Simulation summary

Formula, Space group, Case, Method, Remark, Result
"Zr(MeCp)2Me(OMe) adsorbed on hydroxylated α-Al2O3(0001), with 15.3 bridging OH per nm²", -, "coverage 0.73 per nm², intact", HSE06-D3//r2SCAN+rVV10, not checked against measurements, adsorption energy E_ads (negative = exothermic) -1.15 eV
antiparallel bilayer of H-MoTe2 with its upper layer shifted 5/6 of the cell's long diagonal from AbA AcA stacking, -, "sites lettered from the bottom, anions in capitals, AbA BaB is at 1/3", r2SCAN+rVV10, not checked against measurements, stacking energy relative to AbA BaB 67.49 meV per unit cell; vertical distance between the nearest atomic planes of adjacent layers 4.001 Å
gas-phase dissociation Hhfac → CF3C(OH)CC(O)CF3 + H, -, parent molecule: hexafluoroacetylacetone (enol), ωB97M-V//ωB97X-D3(BJ), not checked against measurements, BDE at 0 K 5.13 eV
monoclinic (P21/c) ZrO2 with Ge on 9.38% of the cation sites, -, "stress-free, one quasi-random Zr29Ge3O64 cell", r2SCAN+rVV10, not checked against measurements; the monoclinic phase is strongly distorted, direction-averaged optical permittivity 4.80
an isolated pair of neutral Li and Zn atoms, -, "lowest electronic state found, spin-unrestricted", scalar-relativistic Hartree-Fock, unlike r2SCAN's, number of unpaired electrons (n_α − n_β) at r = 0.6 Å 3; number of unpaired electrons (n_α − n_β) at r = 0.7 Å 3
a shorted capacitor of polar (Pca21) HfO2 (111) between Rh(111) electrodes, -, "6 cation planes thick, fcc Rh strained to fit the film, abrupt single-domain model, polarization counted from cubic fluorite, planes counted from the interface that the polarization points away from", r2SCAN+rVV10, not checked against measurements, out-of-plane polar cation–anion displacement in cation layer 1 0.14 Å; out-of-plane polar cation–anion displacement in cation layer 2 0.18 Å; out-of-plane polar cation–anion displacement in cation layer 3 0.17 Å; out-of-plane polar cation–anion displacement in cation layer 4 0.17 Å; out-of-plane polar cation–anion displacement in cation layer 5 0.17 Å; out-of-plane polar cation–anion displacement in cation layer 6 0.23 Å
non-crystalline In–Ga–Zn oxide with [In]:[Ga]:[Zn] = 3:1:2, -, "Zn atom (bonded to 4 O; 3.33 Å from the defect) at an O vacancy (charge +2; the missing O was bonded to 2 In and 1 Zn; nearest metals Zn at 2.0 Å, In at 2.3 Å, In at 2.6 Å, Ga at 3.2 Å and Zn at 3.3 Å)", r²SCAN, "not checked against measurements; a learned potential made the glass; without the cell's charged background, about 0.2 eV higher per unit of positive charge; with the core hole its sign may differ", "Zn 1s binding energy shift in the initial-state approximation, relative to the Zn mean in the pristine film 0.42 eV; Zn 1s binding energy shift without final-state effects, relative to the same atom in the absence of the defect 0.54 eV"
elementary step BHCl₂* + * → BCl₂* + H* on Rh(111), -, -, r2SCAN+rVV10//rev-vdW-DF2, not checked against measurements; the slab's lower magnetic state isn't used, "reaction energy E_rxn, non-interacting separate adsorbates -0.21 eV"
"Sr₂TiO₄:La,Sc (RP structure, 2 La_Sr and 2 Sc_Ti per 4 f.u.)", -, "lowest arrangement found, stress-free, space group Pc", HSE06 on r2SCAN+rVV10 geometries, not checked against measurements, calculated E_gap 4.6 eV
a-InGaZnO₄ cooled at a rate of 270 × 10¹² K/s, -, "Ga atom (bonded to 5 O; 3.48 Å from the defect) at interstitial H (charge -1; as a hydroxyl; nearest metals Ga at 2.5 Å, Zn at 2.6 Å, Zn at 2.7 Å, In at 2.7 Å and Zn at 2.8 Å)", LAK on r2SCAN geometries, "such values missed their lab check; a learned potential made the glass; it may ionize in a larger cell; metals trap two of the electrons, and in HSE06 such forms are almost never as stable as charge +1; includes a lasting rearrangement of the glass; the sign means little, as η is near 1", quadrupole interaction constant C_Q of the ⁷¹Ga nucleus -12.3 MHz
an extra Mo atom in amorphous Si4O5N2, -, Fermi level at mid-gap, HSE06 on r2SCAN geometries, not checked against measurements; a learned potential made the glass; no lower charge was tried, equilibrium charge state 0.00 e
Si atom at the Mo/Ta coincidence interface with Mo(110) ∥ bcc Ta(110), -, "most stable site, one solute atom per 0.63 nm², matched at 9:8 surface cells, rotated by 19.5°, Ta strained by 1.1% and 1.1%", r²SCAN, "an idealized interface, with no sites tried inside the Ta; an atom of the conductor has entered the other material", solute-to-nearest-Mo distance for the Si solute 2.53 Å; solute-to-nearest-Ta distance for the Si solute 2.60 Å; Q_Bader(Si solute) -1.02 e; volume of the Voronoi polyhedron around the Si solute 14.9 Å³
vapor-phase conversion of WCl₆ to W(N(CH₃)₂)Cl₅ by ligand exchange with SiH₃N(CH₃)₂ (byproduct SiH₃Cl), -, -, ωB97X-D3(BJ), -, "r_W–N (new bond in product 1) 1.92 Å; W-N Mayer BO (bond formed, product 1) 1.31; Hirshfeld stockholder charge on the first product's tungsten atom 0.58 e; Si-Cl bond length in the second product (bond formed by the reaction) 2.05 Å; MBO(Si–Cl) for the new bond in the second product 1.13; Hirshfeld (stockholder) charge on the second product's Si atom 0.34 e"
"bare NiSi(010), in the setting Pnma, whose b is the shortest axis", -, "C atom (in C8H13Pt; bonded to H, 2 C and Pt; one of 4 alike) of reacted Pt(MeCp)Me3 (split into C8H13Pt (on Si) and CH3 (on Si)), coverage 0.89 per nm²", r2SCAN ΔSCF on r2SCAN+rVV10 geometries, "not checked against measurements; the thin slab distorts; the surface is metastable, as it has a lower form; other products may be lower", "initial-state part of the C 1s shift (relative to C bonded to H, 2 C and Pt in gaseous Pt(MeCp)Me3, 1.43, 1.43 and 2.33 Å from its heavy neighbours, after adding the adsorbate-free surface's work function) 1.14 eV"
CsCl-type TlLa, -, r2SCAN structure, PBEsol + Boltzmann transport with a constant mean free path, the same calculation in r2SCAN missed its lab check; the mean Hall coefficient's sign depends on the scattering that is assumed, "ordinary R_H (295 K, B → 0) -0.212 ×10⁻¹⁰ m³/C"
gas-phase reaction Si(CH3)2(N(CH3)2)2 + cyclo[NHSiH2NHSiH2] → Si(CH3)2(N(CH3)2)(cyclo[NSiH2NHSiH2]) + HN(CH3)2, -, second reactant: a molecular model of a silazane ring of two Si; surface modeled: silicon nitride, transition-state theory with Eckart tunneling on r2SCAN-D4//ωB97X-D3(BJ), not checked against measurements; a structure keeps a stray imaginary mode, log10 of the high-pressure-limit rate constant (cm³ molecule⁻¹ s⁻¹) at 100 °C -31.7; log10 of the high-pressure-limit rate constant (cm³ molecule⁻¹ s⁻¹) at 200 °C -28.4; log10 of the high-pressure-limit rate constant (cm³ molecule⁻¹ s⁻¹) at 300 °C -26.2; log10 of the high-pressure-limit rate constant (cm³ molecule⁻¹ s⁻¹) at 400 °C -24.7
4H-SiC (P63mc) with B on 2.78% of the Si sites (1.3×10²¹ cm⁻³), -, "periodic array of neutral dopants, site beside 4 C (hexagonal), at the undoped r2SCAN lattice, site symmetry 3m, no spin-orbit coupling", LAK on r2SCAN geometries, "not checked against measurements; another form is close in energy, and other methods may prefer it", number of free holes per dopant atom 1
rock-salt phase of GaN containing 8.33 at.% Be (cation basis) and 8.33 at.% O (anion basis), -, "stress-free, one quasi-random Ga44Be4N44O4 cell", LDA, not checked against measurements, a 4.173 Å
the gas-phase dissociative electron attachment e⁻ + CrO(OH) → Cr(OH)⁻ + O, -, -, B2GP-PLYP-D3(BJ)//ωB97X-D3(BJ), not checked against measurements, thermochemical threshold E_th(0 K) 4.72 eV
the gas-phase ligand exchange MoOF4 + AlH(CH3)2 → MoH(O)F3 + Al(CH3)2F, -, -, transition-state theory with Eckart tunneling on PW6B95-D3(BJ)//ωB97X-D3(BJ) (ωB97X-V for some structures), "not checked against measurements; in ωB97M-V at 300 °C it's limited by collisions, so only an upper bound; overstated, as the saddle lies below the reactants", log10 of the high-pressure-limit rate constant (cm³ molecule⁻¹ s⁻¹) at 100 °C -9.5; log10 of the high-pressure-limit rate constant (cm³ molecule⁻¹ s⁻¹) at 200 °C -9.4; log10 of the high-pressure-limit rate constant (cm³ molecule⁻¹ s⁻¹) at 300 °C -9.4; log10 of the high-pressure-limit rate constant (cm³ molecule⁻¹ s⁻¹) at 400 °C -9.4
W, Im-3m, "step along [1-10] on the (110) surface, unreconstructed, one layer high, from the vicinal (3 3 -2) surface with terraces 4.7 Å wide, for the W atom with 13 neighbours within 3.28 Å", GGA-PBEsol, -, displacement Δz from the ideal bulk site along the outward normal of the vicinal surface 0.09 Å; average change from bulk in the lengths of bonds to neighboring atoms -0.7 %; centre of gravity of the occupied d states referenced to the Fermi energy -2.85 eV
non-crystalline In–Ga–Zn oxide with [In]:[Ga]:[Zn] = 10:1:1, -, "In atom (with a share of the trapped electrons; neighbours O at 2.08, 2.11, 2.21 and 2.42 Å; nearest metal In at 2.91 Å; 3.49 Å from the defect) at interstitial H (charge -1; as a hydroxyl; nearest metals Ga at 2.4 Å, In at 2.4 Å, Zn at 2.6 Å, In at 2.8 Å and In at 3.1 Å)", r²SCAN, "a learned potential made the glass; metals trap two of the electrons, and in HSE06 such forms are almost never as stable as charge +1; includes a lasting rearrangement of the glass", s-electron gain inside the atomic sphere vs. the same atom with no defect 0.10
gas-phase reaction MoO2Br2 + Si(OH)(CH3)(OSiH3)2 → MoO2(OSi(CH3)(OSiH3)2)Br + HBr, -, second reactant: a molecular model of a silanol beside a methyl; surface modeled: a low-k organosilicate, transition-state theory with Eckart tunneling on PW6B95-D3(BJ)//ωB97X-D3(BJ), not checked against measurements, log10 of the high-pressure-limit rate constant (cm³ molecule⁻¹ s⁻¹) at 100 °C -20.5; log10 of the high-pressure-limit rate constant (cm³ molecule⁻¹ s⁻¹) at 200 °C -19.8; log10 of the high-pressure-limit rate constant (cm³ molecule⁻¹ s⁻¹) at 300 °C -19.3; log10 of the high-pressure-limit rate constant (cm³ molecule⁻¹ s⁻¹) at 400 °C -19.0
α-quartz SiO₂, -, "substitutional zinc impurity at the silicon site (ZnSi), net spin 2 μB at charge +2 and 1 μB at charge +1", HISS, "it has rearranged away from the named sites; the same atoms are lower as another defect; the spin is unsure; the carrier changes its orbital on the way; a real capture probably passes through an excited state; from an extrapolated curve; such barriers missed their lab check, and real ones can be far lower", "classical barrier to hole trapping by the defect in charge state +1, from configuration-coordinate curves 0.11 eV"
H-decorated O vacancy near the interface of amorphous HfO₂ on amorphous SiO₂, -, 1.2 Å into the amorphous HfO2 from interface 1, HISS, one site in one model; a nearby site is lower; a lower state of another sort isn't counted; a lower structure may be missing; the passivant doesn't stay bonded at the defect; includes a wider rearrangement of the stack; not checked against measurements, "binding energy E_b referenced to an isolated H atom, positive for a bound state, for the Fermi level at the valence band maximum of amorphous HfO₂ 6.36 eV; binding energy with respect to atomic H (positive = exothermic binding) at E_F = E_V + E_g/2 of amorphous HfO₂ 3.18 eV"
SiGe (F-43m) with B on 3.12% of the Ge sites (7.3×10²⁰ cm⁻³), -, "ordered alloy, periodic array of neutral dopants, at the undoped r2SCAN lattice, no spin-orbit coupling", r²SCAN, not checked against measurements, "hole Fermi energy E_v − E_F of the undoped host at equal hole density in the rigid-band approximation 0.296 eV; electronic density of states at E_F from the undoped band structure, held rigid with the same number of valence band holes 4e+21 per eV per cm³"
gaseous TiCl2(NH2)2, -, name: diamidodichlorotitanium, CCSD(T)//ωB97X-D3(BJ), not checked against measurements, VIE 9.93 eV; adiabatic IE 9.18 eV; electron affinity at the fixed neutral geometry 0.78 eV; adiabatic electron affinity EA_ad 1.48 eV
"slab model of the orthorhombic Pca21 ZrO₂ (001) surface (free-standing, 6 cation layers)", -, "polar axis c, with 2 × (O replaced by NH) on each face per 27 Å² cell, faces named by its polarization as cut", HSE06 on r2SCAN+rVV10 geometries, not checked against measurements, parent-crystal ΔE vs. bulk monoclinic (P21/c) 62.7 meV per cation
the reaction SiF4* → SiF3* + F* on Si-terminated tetragonal MoSi2(112), -, -, RPBE//rev-vdW-DF2, not checked against measurements, "reaction energy E_rxn, non-interacting separate adsorbates -0.93 eV"
gas-phase electron-impact dissociative ionization CF₃CHF + e⁻ → H⁺ + CF₃CF + 2e⁻, -, "parent molecule: 1,2,2,2-tetrafluoroethyl radical", PBE0-D3(BJ)//ωB97X-D3(BJ), not checked against measurements, thermochemical threshold E_th(0 K) 17.94 eV
wurtzite GaN alloyed with Sc at 8.33% of the cation sites, -, "stress-free, one quasi-random Ga44Sc4N48 cell, lowest unconstrained path found for polarization reversal in 48 formula units", r2SCAN+rVV10, -, volume per cation site at the transition state 23.63 Å³; axial ratio c/a at the transition state 1.634; calculated E_gap (at the transition state) 2.3 eV
bare Ag(111), -, "ordered monolayer of the phosphonic acid C8H19O3P (R-PO(OH)2 → RPO3H* + ½ H2, R = octyl), 3.97 molecules per nm², 2 per cell", r2SCAN+rVV10 on rev-vdW-DF2 geometries, not checked against measurements, "per-molecule reaction energy ΔE_r (from the uncoated surface and gaseous reactant, ΔE_r < 0 favorable) -2.00 eV; work function of the unfunctionalized surface 4.55 eV"